We ran PBE on LuCoP (P-6m2) and found that its E$_{f}$ is -1.03 eV atom⁻¹. When LuBr$_{2}$ (P-3m1) is calculated with r2SCAN+rVV10, the E$_{f}$ is -1.66 eV atom⁻¹. When cubic boron arsenide is calculated with HSE06, the E$_{f}$ is -0.11 eV atom⁻¹. We ran r²SCAN on Pa$_{5}$Si$_{3}$ (P6$_{3}$/mcm) and found that its E$_{f}$ is -0.37 eV atom⁻¹.